Simulation summary

At the PBEsol level, Zn₅HgSe₆ [Pm, #6] shows an E_form of -0.57 eV atom⁻¹.